SiBr_ads → Br_ads + Si_ads on the (111) surface of molybdenum by harmonic transition-state theory on rev-vdW-DF2 (remark: this method missed its lab check on barriers; no saddle, as the path falls straight to the products; a reactant or product has no intact minimum) => log10(k_rev/s⁻¹) at 300 °C, per site at unit coverages 1.8
surface reaction NH3* + I* → NH2* + HI* on the Si-terminated (112) surface of tetragonal MoSi2 by harmonic transition-state theory on rev-vdW-DF2 (remark: this method missed its lab check on barriers) => log10(k_rev/s⁻¹) at 300 °C, per site at unit coverages 12.1
the reaction RuH2(PF3)2* → RuH(PF3)2* + H* on Ru(0001) by harmonic transition-state theory on rev-vdW-DF2 (remark: this method missed its lab check on barriers; a bond is so stretched that an adsorbate may be little more than its pieces; a ligand is bound by another atom than usual) => log10(k_rev/s⁻¹) at 300 °C, per site at unit coverages 10.6
the reaction SiClN(CH3)2* → SiN(CH3)2* + Cl* on Si/Ti-terminated C54-TiSi2(131) (axes a < b < c) by harmonic transition-state theory on RPBE//rev-vdW-DF2 (remark: no saddle, as the path falls straight to the products; a reactant or product has no intact minimum) => log10(k_rev/s⁻¹) at 300 °C, per site at unit coverages 7.4